Calculated properties

- tetragonal MoNi (P4/mmm), W-for-Mo substitution, 25% W doping, +1.6% biaxial strain in the (001) plane: DFT (r2SCAN) density of states within about 0.4 eV of the Fermi level 0.941 states/eV per atom
- monoclinic Ta₂NbP₃ (C2), Ti-for-Ta substitution (site 1 of 2), 1 in every 10 substituted: DFT (PBEsol) substitution energy -0.08 eV
- orthorhombic Fe₄Ni (Fmmm): EAM (force field) (remark: without LO-TO splitting) highest zone-center phonon frequency 400 cm-1
- monoclinic MnPtS₄ (P2/m), two-dimensional (2D) nanosheet, 2-layer: rev-vdW-DF2 largest spin moment on one atom 2.891 μB
- orthorhombic MnFe₂Ni₅ (C222), neutral vacant Fe site, supercell of 32 atoms: DFT (PBEsol) mean outward shift of the defect site's first shell of neighbours -0.028 Å, largest shift of a host atom 0.172 Å
- Sn6Ge8Si3C3 (Pm): DFT (PBEsol) volume 21.8 Å³/atom
- GeSb2SeTe3 (R3m): HSEsol (remark: doubtful: the step to a band edge, which was taken from another method's bands, may not hold here) calculated smallest direct gap 0.228 eV
- orthorhombic VTa₃Si₄ (Pmm2): DFT (PBE) density of states within about 0.4 eV of the Fermi level 0.432 states/eV per atom
- cubic Sn₃Si₅ (P4̄3m): PET-MAD-S 1.6 (machine-learned potential) longitudinal speed of sound in a polycrystal 5.277 km/s, transverse speed of sound in a polycrystal 2.992 km/s, elastic Debye temperature 337.2 K
- monoclinic NaO₃Cl (P2₁/m): DFT (PBEsol) formation energy -0.77 eV/atom; vs experiment: NaO3Cl (P213): formation enthalpy -358.7 kJ/mol (298 K)
- tetragonal GeSc₂S₄ (100) (I4̄m2), t_film = 7.8 Å: SevenNet-l3i5 (machine-learned potential) surface energy 0.29 J/m2
- trigonal InGaAs₂ (112̄0) (P3m1), t_film = 8.4 Å: SevenNet-l3i5 (machine-learned potential) surface energy 0.41 J/m2
- rhombohedral TiMoC₂ (112̄0) (R3̄m), t_film = 9.1 Å: DFT (r2SCAN) mean distance to the nearest neighbour 2.100 Å, distance between the film's outermost nuclei 7.714 Å, shortest distance between two atoms 2.017 Å
- monoclinic Sn₂S₃Se (Cm), two-dimensional (2D) nanosheet, 1-layer-thick film: rev-vdW-DF2 formation energy -0.39 eV/atom
- monoclinic PdNiGe₂ (010) (P2₁/m), t_film = 7.0 Å: BLYP (remark: doubtful) density of states within about 0.2 eV of the Fermi level 0.425 states/eV per atom
- orthorhombic Cs₂Rb (Fmmm), neutral vacant Cs site, 27-site supercell, μ_Rb at the Rb-rich limit: DFT (PBEsol) formation energy 0.32 eV